Calculations on an O atom (of a hydroxyl; neighbours Ga at 1.84 Å (which has 4 O), In at 2.12 Å (5 O); H at 1.004 Å; 1.0 Å from the defect) at interstitial H (charge +1; as a hydroxyl; nearest metals Ga at 2.4 Å, In at 2.6 Å, Zn at 2.7 Å, Zn at 2.7 Å and Ga at 2.9 Å) in a-InGaZnO<sub>4</sub> (cooling rate 3 K/ps) with LAK on r2SCAN geometries (remark: such values missed their lab check; a learned potential made the glass; the sign means little, as η is near 1) yield a NQCC C_Q for ¹⁷O of 5.26 MHz and a η (EFG) of 0.91.